Simulation summary

crystal; space group; system; functional; remark; result
TiPtSi; Pnma, No. 62; (101)-oriented surface; r²SCAN+rVV10; -; E_vac − EF 4.23 eV
La8Sc7VO24; P-1, No. 2; (1-10)-oriented surface; r²SCAN; -; surface energy γ 1.27 J/m^2
A15 niobium-tin; -; (110)-oriented surface; r²SCAN; on the first side of (110), next to Nb; "r2SCAN activation energy for dissociation of adsorbed H2O 0.24 eV; transition-state energy ETS for dissociative adsorption of H2O (r²SCAN) -0.894 eV; dissociative chemisorption energy of H2O with fragments on neighbouring sites at the r²SCAN level -3.20 eV"
Zr2AlSi2; Immm, No. 71; (110)-oriented surface; r²SCAN; -; E_vac − EF 4.38 eV
wurtzite-stannite Cu2CdGeS4; Pmn21; -; r²SCAN; -; "modulus of rigidity 30 GPa; Young's modulus 79 GPa"
C6H4B2N2SeCl6; C2/c, No. 15; point defect B_C; the study of a defect (r²SCAN+rVV10, against HSE06's band edges); -; defect formation energy E_f (EF at midgap, most favorable chemical potentials) 2.71 eV
Tl3TaSe2S2; P-421m, No. 113; -; r²SCAN+rVV10, without spin-orbit coupling, over all directions; -; electron band mass 0.93 m_e
1T-molybdenum disulfide; P-3m1, No. 164; -; optB86b-vdW; -; "energy barrier for interlayer sliding 2.62 meV Å⁻²; sliding barrier ΔE_slide (larger value if there are two inequivalent gaps) 2.62 meV Å⁻²"
Lu3Cu3Ga8; Immm, No. 71; (012)-oriented surface; r²SCAN; -; surface energy γ 1.19 J/m^2
Ca2Mg(CO3)3; P-3c1, No. 165; -; r²SCAN+rVV10; -; cell volume per atom 11.0 A^3/atom
MnBO3; C2/c, No. 15; ion: Li, by: interstitial, directions: 1; HSE06 (on a learned potential's structures, which DFT didn't relax again where its forces were small, with any size correction from that potential's own relaxations, and in HSE06's lattice); -; Em (Li_i, lowest-barrier path, HSE06) 0.82 eV
NaBiSe2; R-3m, No. 166; -; HSE06; -; calculated VBM–CBM gap 1.70 eV